YMg2Ti3S8 [R-3m, rhombohedral]
functional: r²SCAN shifted to the HSE06 gap
refractive index perpendicular to the c axis at 589 nm: 1.92
refractive index along the c axis at 589 nm: 2.58

Sr2InTeSe5 [Cmc2_1, orthorhombic]
functional: r²SCAN+rVV10
density of states at the Fermi energy: 0.057 per eV per atom

MgHfIrPd [F-43m]
functional: DFT-r2SCAN
B_0: 169 GPa

vesignieite BaCu3V2O8(OH)2 [C2/m, monoclinic]
functional: DFT-r2SCAN
shortest O–H distance: 1.01 angstrom
shortest V–O distance: 1.68 angstrom
shortest Cu–O distance: 1.88 angstrom
shortest Ba–O distance: 2.71 angstrom

FrFePO4·6H2O [Imm2, orthorhombic]
functional: r²SCAN+U
electron DOS effective mass: 0.31 m_0
effective conduction band density of states (300 K): 4.2e+18 cm⁻³
energy difference from the first conduction band to the next with the same spin: 0.40 eV
energy offset to the CBM of the other spin channel: 0.08 eV
valence-band density-of-states effective mass: 23 m_0
valence-band effective DOS at 300 K: 2.8e+21 cm⁻³

KIn5S8 [C2/m]
functional: DFT-r2SCAN
calculated smallest direct gap: 2.00 eV

Ba3Cu2As4 [C2/m, monoclinic]
functional: r²SCAN+rVV10
shear modulus G: 29.5 GPa
modulus of elasticity: 74.4 GPa
Poisson ratio (ν): 0.26
crystallographic density D_x: 5.90 g/cm^3
K: 50.3 GPa
universal elastic anisotropy index: 0.30

K4HgF6 [R-3c, rhombohedral]
functional: DFT-r2SCAN
V/N: 17.9 Å3/atom

LaPdAg [Pmma, orthorhombic]
functional: DFT-r2SCAN
average imaginary part of the interband relative permittivity (800–2500 nm): 31

BaZrP [P4/nmm, tetragonal]
functional: r²SCAN+rVV10
magnitude of e²qQ/h at the Zr site: 7.21 MHz
frequency of the uppermost Zr NQR line: 2.16 MHz
EFG V_zz (P): 0.88 ×10²¹ V/m²
P-site field-gradient asymmetry parameter: 0.00

Sc6AuAl5 [Cmmm, orthorhombic]
functional: DFT-r2SCAN
absorptive part of the interband relative permittivity at 0.5 eV: 34
absorptive part of the interband relative permittivity at 0.75 eV: 24
absorptive part of the interband relative permittivity at 1 eV: 29
absorptive part of the interband relative permittivity at 1.25 eV: 28
absorptive part of the interband relative permittivity at 1.5 eV: 29
absorptive part of the interband relative permittivity at 2 eV: 23

Ba3Au2Al9 [Immm, orthorhombic]
functional: DFT-r2SCAN
remark: metallic, and in good metals electrons carry most of the heat
K/G: 1.41
P-wave velocity V_P: 4.40 km/s
transverse speed of sound: 2.66 km/s
Debye sound velocity v_D: 2.94 km/s
Debye temperature θ_D: 302 K
κ_L,min: 0.64 W/m-K